Within r2SCAN, Pd₅Y₃ (Cmcm) is found to have a shear modulus of 26 GPa and a Young's modulus of 71 GPa.
Ni(HCO₃)₂ (P2₁/c) was studied in r²SCAN+U, where its magnetic moment equals 0.00 μB per atom.
HINa₂ (P4/nmm) was studied in r²SCAN+rVV10, where its magnetic moment equals 0.00 μB per atom.
NiIn16Sn16O55 (P-43m) was studied in r2SCAN, where its density equals 7.14 g/cm³, its energy above competing phases equals 142 meV/atom and its cohesive energy equals 4.55 eV/atom.